Computed values

Mg2Co3Si [P63/mmc] by r2SCAN → electronic density of states at the Fermi level N(EF) 0.62 per eV per atom
monoclinic Cs2Hg2I4Br2·H2O [Pc, monoclinic] by r2SCAN+rVV10 shifted to the HSE06 gap → E_onset (direct absorption, α = 1/μm) 2.95 eV, calculated offset of the absorption onset above the band gap 0.11 eV, E_onset (direct absorption, α = 10/μm) 3.49 eV, absorption coefficient at 589 nm from direct transitions 0.00 per μm, ideal solar cell efficiency η (thickness L = 0.5 μm, direct absorption) 5.1 %